Simulation summary

Compound  Space group  Case  Functional  Remark  Result  measured
AlAsO4  P3121  -  HSE  -  calculated least direct gap 6.34 eV  -
PrCuCd  P-62m  -  Meep, on r2SCAN  -  wire-grid extinction ratio at 193 nm 9.1 dB; wire-grid transmittance at 193 nm 23 %  -
YPt2Si2  I4/mmm, No. 139  -  r2SCAN+rVV10  -  density 10.49 g/cm³; energy above competing phases 71 meV/atom; cohesive energy 6.34 eV/atom; states at Fermi level 0.54 per eV per atom  -
Na3Ba2Si2  Cmmm, No. 65  -  r²SCAN  -  magnetic moment 0.0 μB per atom  -
HfMn6Sn6  P6/mmm, No. 191  -  r²SCAN  -  density 8.34 g/cm³; energy above competing phases 13 meV/atom; cohesive energy 3.58 eV/atom; states at Fermi level 0.77 per eV per atom  -
Cr3Si-type Nb3Si  -  (111) facet  r²SCAN  -  work function 3.8 eV  -
ErB2C2  P4/mbm, No. 127  -  phonons alone in r2SCAN, at 300 K  -  mean free path of electrons at 300 K in r2SCAN, with any correction for spin-orbit coupling 9.6 nm; phonon-limited resistivity at 300 K in r2SCAN, with any correction for spin-orbit coupling 17.42 μΩ cm  -
K2Ca2Ge2O7  P-31m, No. 162  -  MPB, on r2SCAN with the gap of HSE06  -  shortest wavelength at which a waveguide's dispersion is anomalous 658 nm  -
CdGa4As4S  R3m, No. 160  -  HSE  -  calculated band gap 1.2 eV  -
LaBi5O9  Cm, No. 8  -  DD-RSH-CAM with spin-orbit coupling  -  calculated band gap 2.5 eV  -
B2 samarium monotelluride  -  -  HSE  4f levels left out  calculated band gap 0.0 eV  SmTe (phase not stated): band gap 0.63 eV (Sm 4f to conduction band, thermal)
YBiSe2  R-3m  -  r2SCAN+rVV10, with independent particles  -  film's extinction coefficient k at 248 nm 1.32; film's refractive index n at 248 nm 1.75  -
delafossite LuAgO2  -  temperature: 295  Boltzmann equation in r2SCAN  -  mean lattice thermal conductivity at 295 K by the Boltzmann equation in r2SCAN 12.56 W/(m K); lattice thermal conductivity in its worst direction at 295 K by the Boltzmann equation in r2SCAN 12.08 W/(m K); ratio of the best direction's lattice thermal conductivity to the worst's at 295 K by the Boltzmann equation in r2SCAN 1.12; mean width of the phonons, as a share of their frequency, at 295 K by the Boltzmann equation in r2SCAN 2.18 %; share of the lattice thermal conductivity that is tunnelling between modes at 295 K by the Boltzmann equation in r2SCAN 0.82 %  -
Cu3Cr4Se8  Imm2, No. 44  -  r2SCAN, for the best-conducting or the mean polarisation  above a zero of ε1 at 0.37 eV that is too damped to count  energy of the lowest plasmon for the best-conducting or the mean polarisation 18.95 eV  -
C15 TiCr2  -  (331) facet, no spin  r²SCAN  -  surface energy 3.4 J/m²  -
Ca5Ag3  I4/mcm, No. 140  (102) facet  r²SCAN  -  work function 2.9 eV  -
Pr4CoNi  Pmc2_1, No. 26  -  r²SCAN  -  mean linear thermal expansion at 300 K in the full quasi-harmonic approximation by r2SCAN 11.1 10⁻⁶/K; share of the positive part of the expansion at 300 K that modes with a negative Grüneisen parameter cancel, by r2SCAN 1 %; thermal stress on silicon for each kelvin (from the expansion by r2SCAN) 0.56 MPa/K  -
V6MoMn  P4/mmm, No. 123  -  r²SCAN  -  redness a* less yellowness b* -6.5  -
MnPt2Se6  C2/m, No. 12  temperature: 300  Boltzmann equation in the hybrid HSE06  -  mean width of the phonons, as a share of their frequency, at 300 K by the Boltzmann equation in HSE06 2.92 %; share of the lattice thermal conductivity that is tunnelling between modes at 300 K by the Boltzmann equation in HSE06 4.28 %  -
Ti2V  I4/mmm, No. 139  gap: HSE06, wavelength: 365, period: 100, width: 30, height: 150  PBEsol, with independent particles  -  film's refractive index n at 365 nm 3.25; film's extinction coefficient k at 365 nm 3.57  -
PdBi  P2_1/c, No. 14  -  r²SCAN  -  shear modulus 24 GPa; Young's modulus 67 GPa  -
HgGeTe  Imm2, No. 44  -  HSE  -  calculated band gap 0.0 eV  -
M'-yttrium tantalate  -  -  r2SCAN+rVV10  -  bulk modulus 164 GPa  -
rhombohedral antimony telluride  -  -  an independent-particle absorption spectrum (r2SCAN+rVV10, shifted to G0W0's gap)  -  photon energy at which absorption reaches 1 per μm 0.61 eV; long-wave birefringence by independent particles 0.573; spread of the onset of absorption between polarisations 0.05 eV; long-wave refractive index by independent particles 6.17; electronic permittivity by independent particles 38.03; limiting solar efficiency of a film 100 nm thick 10.5 %  refractive index 9 (trigonal), electronic permittivity 50 (in the basal plane)